- alpha-tellurium(IV) oxide (#92), substitutional P impurity at the O site (P_O): DD-RSH-CAM (remark: this charge state isn't settled) distance from the P atom to its nearest neighbour, O (charge +5) 1.48 Å, displacement of the P atom from the lattice site (charge +5) 1.70 Å, distance from the P atom to its nearest neighbour, O (charge +2) 1.49 Å, displacement of the P atom from the lattice site (charge +2) 1.19 Å, distance from the P atom to its nearest neighbour, Te (charge -1) 2.39 Å, displacement of the P atom from the lattice site (charge -1) 0.61 Å
- tungstia (WO₃) (#14), P interstitial (Pᵢ): HSE06 (remark: this charge state isn't settled) distance from the P atom to its nearest neighbour, O (charge +5) 1.51 Å, distance from the P atom to its nearest neighbour, O (charge +3) 1.66 Å
- Pb2ZrTiO6 (R3m), P on Ti's site: HSE06 distance from the P atom to its nearest neighbour, O (charge +1) 1.68 Å, displacement of the P atom from the lattice site (charge +1) 0.14 Å, distance from the P atom to its nearest neighbour, O (charge -1) 1.56 Å, displacement of the P atom from the lattice site (charge -1) 1.42 Å
- anatase titanium(IV) oxide, substitutional P impurity at the O site (P_O): DD-RSH-CAM (remark: this charge state isn't settled) distance from the P atom to its nearest neighbour, O (charge +7) 1.57 Å, displacement of the P atom from the lattice site (charge +7) 1.87 Å, distance from the P atom to its nearest neighbour, O (charge +5) 1.55 Å, displacement of the P atom from the lattice site (charge +5) 1.45 Å, distance from the P atom to its nearest neighbour, Ti (charge -1) 2.26 Å, displacement of the P atom from the lattice site (charge -1) 0.70 Å
- monoclinic HfO2 (P21/c), P on Hf's site: r2SCAN distance from the P atom to its nearest neighbour, O (charge +1) 1.54 Å, displacement of the P atom from the lattice site (charge +1) 0.66 Å, distance from the P atom to its nearest neighbour, O (charge -1) 1.63 Å, displacement of the P atom from the lattice site (charge -1) 0.60 Å
- bixbyite dysprosium sesquioxide, substitutional P impurity at the Dy site (P_Dy), on the 8a site with 6 O neighbours at a mean 2.28 Å: HSE06 distance from the P atom to its nearest neighbour, O (charge +2) 1.54 Å, displacement of the P atom from the lattice site (charge +2) 0.69 Å, distance from the P atom to its nearest neighbour, O (charge 0) 1.67 Å, displacement of the P atom from the lattice site (charge 0) 0.54 Å
- sinoite (disilicon dinitride oxide), P interstitial (Pᵢ): DD-RSH-CAM distance from the P atom to its nearest neighbour, O (charge +3) 1.68 Å, distance from the P atom to its nearest neighbour, O (charge +2) 1.72 Å, distance from the P atom to its nearest neighbour, N (charge +1) 1.91 Å, distance from the P atom to its nearest neighbour, O (charge 0) 1.51 Å, distance from the P atom to its nearest neighbour, O (charge -1) 1.55 Å, distance from the P atom to its nearest neighbour, Si (charge -3) 2.28 Å
- IGZO (ZnInGaO₄) (#160), substitutional P impurity at the In site (P_In): r2SCAN distance from the P atom to its nearest neighbour, O (charge +2) 1.78 Å, displacement of the P atom from the lattice site (charge +2) 0.02 Å
- zirconium(IV) oxide (ZrO₂) (#29), P interstitial (Pᵢ): r2SCAN (remark: this charge state isn't settled) distance from the P atom to its nearest neighbour, O (charge +5) 1.69 Å, distance from the P atom to its nearest neighbour, O (charge +3) 1.57 Å, distance from the P atom to its nearest neighbour, O (charge +1) 1.66 Å
- α-quartz silicon(IV) oxide (#154), P interstitial (Pᵢ): HSE06 (remark: this charge state isn't settled) distance from the P atom to its nearest neighbour, O (charge +3) 1.52 Å, distance from the P atom to its nearest neighbour, O (charge +2) 1.56 Å, distance from the P atom to its nearest neighbour, O (charge +1) 1.60 Å, distance from the P atom to its nearest neighbour, O (charge 0) 1.65 Å, distance from the P atom to its nearest neighbour, O (charge -1) 1.65 Å, distance from the P atom to its nearest neighbour, Si (charge -3) 2.29 Å
- hexagonal lanthanum sesquioxide (#164), substitutional P impurity at the La site (P_La): r2SCAN distance from the P atom to its nearest neighbour, O (charge +2) 1.54 Å, displacement of the P atom from the lattice site (charge +2) 0.85 Å, distance from the P atom to its nearest neighbour, O (charge 0) 1.64 Å, displacement of the P atom from the lattice site (charge 0) 0.09 Å
- orthorhombic lead(II) zirconate, substitutional P impurity at the Zr site (P_Zr): r2SCAN distance from the P atom to its nearest neighbour, O (charge +1) 1.54 Å, displacement of the P atom from the lattice site (charge +1) 0.76 Å, distance from the P atom to its nearest neighbour, O (charge -1) 1.60 Å, displacement of the P atom from the lattice site (charge -1) 0.64 Å
- HfSiO4 (I41/amd), P on O's site: DD-RSH-CAM distance from the P atom to its nearest neighbour, O (charge +5) 1.53 Å, displacement of the P atom from the lattice site (charge +5) 1.41 Å, distance from the P atom to its nearest neighbour, O (charge +1) 1.73 Å, displacement of the P atom from the lattice site (charge +1) 0.71 Å, distance from the P atom to its nearest neighbour, Si (charge 0) 2.05 Å, displacement of the P atom from the lattice site (charge 0) 0.13 Å
- alpha-beryllium monoxide, P interstitial (Pᵢ): r2SCAN (remark: the guest may have taken a host atom's site; this charge state isn't settled) distance from the P atom to its nearest neighbour, O (charge +3) 1.62 Å, distance from the P atom to its nearest neighbour, Be (charge -3) 1.90 Å
- LiNbO3-type lithium metatantalate, substitutional P impurity at the O site (P_O): DD-RSH-CAM distance from the P atom to its nearest neighbour, O (charge +7) 1.52 Å, displacement of the P atom from the lattice site (charge +7) 2.09 Å, distance from the P atom to its nearest neighbour, O (charge +3) 1.60 Å, displacement of the P atom from the lattice site (charge +3) 1.39 Å, distance from the P atom to its nearest neighbour, Li (charge -1) 2.23 Å, displacement of the P atom from the lattice site (charge -1) 0.49 Å
- rhombohedral lithium metaniobate (#161), substitutional P impurity at the Li site (P_Li): r2SCAN distance from the P atom to its nearest neighbour, O (charge +4) 1.71 Å, displacement of the P atom from the lattice site (charge +4) 0.24 Å, distance from the P atom to its nearest neighbour, O (charge +2) 1.66 Å, displacement of the P atom from the lattice site (charge +2) 0.47 Å, distance from the P atom to its nearest neighbour, O (charge 0) 1.66 Å, displacement of the P atom from the lattice site (charge 0) 1.02 Å
- cubic diindium trioxide, substitutional P impurity at the In site (P_In), on the 24d site with 6 O neighbours at a mean 2.19 Å: HSE06 distance from the P atom to its nearest neighbour, O (charge +2) 1.55 Å, displacement of the P atom from the lattice site (charge +2) 0.46 Å
- B-Ta2O5 (C2/c), P on Ta's site: DD-RSH-CAM (remark: this charge state isn't settled) distance from the P atom to its nearest neighbour, O (charge +2) 1.50 Å, displacement of the P atom from the lattice site (charge +2) 0.68 Å, distance from the P atom to its nearest neighbour, O (charge +1) 1.49 Å, displacement of the P atom from the lattice site (charge +1) 1.67 Å, distance from the P atom to its nearest neighbour, O (charge 0) 1.48 Å, displacement of the P atom from the lattice site (charge 0) 1.64 Å
- cubic yttrium sesquioxide (#206), P interstitial (Pᵢ): r2SCAN distance from the P atom to its nearest neighbour, O (charge +5) 1.54 Å, distance from the P atom to its nearest neighbour, O (charge +3) 1.61 Å, distance from the P atom to its nearest neighbour, O (charge +1) 1.66 Å, distance from the P atom to its nearest neighbour, O (charge -1) 1.69 Å, distance from the P atom to its nearest neighbour, Y (charge -3) 2.47 Å
- argutite (germanium(IV) oxide), substitutional P impurity at the O site (P_O): DD-RSH-CAM distance from the P atom to its nearest neighbour, O (charge +5) 1.61 Å, displacement of the P atom from the lattice site (charge +5) 1.53 Å, distance from the P atom to its nearest neighbour, O (charge +3) 1.64 Å, displacement of the P atom from the lattice site (charge +3) 1.28 Å, distance from the P atom to its nearest neighbour, Ge (charge 0) 2.13 Å, displacement of the P atom from the lattice site (charge 0) 0.26 Å
- cubic SrTiO3 (Pm-3m), interstitial P: DD-RSH-CAM (remark: this charge state isn't settled) distance from the P atom to its nearest neighbour, O (charge +5) 1.51 Å, distance from the P atom to its nearest neighbour, O (charge +3) 1.60 Å, distance from the P atom to its nearest neighbour, O (charge -1) 1.66 Å
- HfZrO4 (P21), P on Hf's site, an ordered alloy: r2SCAN distance from the P atom to its nearest neighbour, O (charge +1) 1.55 Å, displacement of the P atom from the lattice site (charge +1) 0.70 Å, distance from the P atom to its nearest neighbour, O (charge -1) 1.65 Å, displacement of the P atom from the lattice site (charge -1) 0.59 Å
- tetragonal lead(II) titanate, substitutional P impurity at the Pb site (P_Pb): DD-RSH-CAM distance from the P atom to its nearest neighbour, O (charge +3) 1.44 Å, displacement of the P atom from the lattice site (charge +3) 1.03 Å, distance from the P atom to its nearest neighbour, O (charge +1) 1.63 Å, displacement of the P atom from the lattice site (charge +1) 0.89 Å, distance from the P atom to its nearest neighbour, O (charge 0) 1.63 Å, displacement of the P atom from the lattice site (charge 0) 0.88 Å
- wurtzite zinc monoxide, P interstitial (Pᵢ): HSE06 distance from the P atom to its nearest neighbour, O (charge +1) 1.59 Å